DFT results

ordered AuGaTe$_{1.5}$Se$_{0.5}$ (C2, monoclinic) by HSEsol => ΔE$_f$ -0.3 eV/atom